DFT results

Task: estimate the r2SCAN+rVV10 result for the reaction N-H* + Ti(OMe)4 → N-Ti(OMe)3* + MeOH (first ligand exchange) on β-Si3N4(0001) surface with 6.0 NH2/nm² and 6.0 NH/nm² (1.50 nm² cell).
Answer: Ti–N interatomic distance for the new bond in the product structure 1.89 Å